## amorphous InGaZnO4 (cooled at 270 K/ps), O atom (bonded to 2 In, 1 Ga and 1 Zn; 3.19 Å from the defect) at an O vacancy holding one H (charge +1; as H on metal; the missing O was bonded to 2 In and 2 Zn; nearest metals Zn at 1.7 Å, Zn at 2.0 Å, In at 2.1 Å, In at 3.0 Å and In at 3.5 Å)
DFT-r2SCAN results
remark: such values missed their lab check; a learned potential made the glass; the sign means little, as η is near 1
oxygen-17 quadrupolar coupling C_Q: -1.29 MHz
electric-field-gradient (EFG) asymmetry η: 0.94

## amorphous In-Ga-Zn-O (In:Ga:Zn = 10:1:1), O atom (bonded to 3 In and 1 Zn; 3.79 Å from the defect) at an O vacancy holding two H (charge +2; as one H on metal and a hydroxyl; the missing O was bonded to 4 In; nearest metals In at 2.1 Å, In at 2.2 Å, In at 2.3 Å, In at 2.3 Å and In at 3.4 Å)
HSE06 on r²SCAN geometries results
remark: such values missed their lab check; a learned potential made the glass
oxygen-17 quadrupolar coupling C_Q: -2.32 MHz

## amorphous In-Ga-Zn-O (In:Ga:Zn = 1:1:2), O atom (bonded to 1 Ga and 3 Zn; 3.43 Å from the defect) at an O vacancy (charge 0; the missing O was bonded to 1 In, 1 Ga and 2 Zn; nearest metals Ga at 1.7 Å, Zn at 1.7 Å, In at 1.8 Å, Zn at 2.3 Å and In at 3.4 Å)
DFT-r2SCAN results
remark: such values missed their lab check; a learned potential made the glass; the sign means little, as η is near 1
oxygen-17 quadrupolar coupling C_Q: -1.56 MHz
electric-field-gradient (EFG) asymmetry η: 0.99

## amorphous In-Ga-Zn oxide (In:Ga:Zn = 1:2:1), O atom (bonded to 1 In and 2 Ga; 2.97 Å from the defect) at an O vacancy holding two H (charge +2; as one H on metal and a hydroxyl; the missing O was bonded to 1 In, 2 Ga and 1 Zn; nearest metals Ga at 1.7 Å, Ga at 2.2 Å, In at 2.4 Å, Zn at 2.5 Å and Zn at 3.6 Å)
DFT-r2SCAN results
remark: such values missed their lab check; a learned potential made the glass
oxygen-17 quadrupolar coupling C_Q: 6.11 MHz
electric-field-gradient (EFG) asymmetry η: 0.10

## amorphous In-Ga-Zn-O (In:Ga:Zn = 4:2:3), O atom (bonded to 1 In, 1 Ga and 1 Zn; to 3 In and 1 Zn without the defect; 2.40 Å from the defect) at interstitial H (charge -1; as a hydroxyl; nearest metals In at 2.4 Å, In at 2.5 Å, Ga at 2.9 Å, Ga at 2.9 Å and In at 3.1 Å)
DFT-r2SCAN results
remark: such values missed their lab check; a learned potential made the glass; it may ionize in a larger cell; metals trap two of the electrons, and in HSE06 such forms are almost never as stable as charge +1; includes a lasting rearrangement of the glass
oxygen-17 quadrupolar coupling C_Q: 6.10 MHz
electric-field-gradient (EFG) asymmetry η: 0.47

## Ga2O3 in the amorphous phase, O atom (of a hydroxyl; neighbours Ga at 1.92 Å (which has 5 O), Ga at 1.99 Å (6 O); H at 0.972 Å; 0.97 Å from the defect) at interstitial H (charge -1; as a hydroxyl; nearest metals Ga at 2.3 Å, Ga at 2.5 Å, Ga at 2.6 Å, Ga at 2.9 Å and Ga at 3.2 Å)
DFT-r2SCAN results
remark: such values missed their lab check; a learned potential made the glass; metals trap two of the electrons, and in HSE06 such forms are almost never as stable as charge +1; includes a lasting rearrangement of the glass
oxygen-17 quadrupolar coupling C_Q: -6.84 MHz
electric-field-gradient (EFG) asymmetry η: 0.51

## amorphous In-Ga-Zn-O (In:Ga:Zn = 2:1:1), O atom (neighbours Ga at 1.91 Å (which has 4 O), Zn at 1.96 Å (4 O), In at 2.24 Å (6 O), In at 2.33 Å (6 O); 2.3 Å from the defect) at an O vacancy (charge +2; the missing O was bonded to 1 In and 2 Ga; nearest metals In at 2.0 Å, Ga at 2.6 Å, Ga at 2.7 Å, Zn at 3.1 Å and Zn at 3.3 Å)
LAK on r²SCAN geometries results
remark: such values missed their lab check; a learned potential made the glass; the sign means little, as η is near 1
oxygen-17 quadrupolar coupling C_Q: 3.50 MHz
electric-field-gradient (EFG) asymmetry η: 0.98

## amorphous In-Ga-Zn-O (In:Ga:Zn = 3:1:2), O atom (bonded to 2 In and 1 Ga; 3.61 Å from the defect) at an O vacancy holding one H (charge +1; as H on metal; the missing O was bonded to 2 In and 2 Zn; nearest metals Zn at 1.8 Å, In at 2.1 Å, In at 2.5 Å, Zn at 2.6 Å and In at 3.1 Å)
DFT-r2SCAN results
remark: such values missed their lab check; a learned potential made the glass
oxygen-17 quadrupolar coupling C_Q: 4.63 MHz
electric-field-gradient (EFG) asymmetry η: 0.73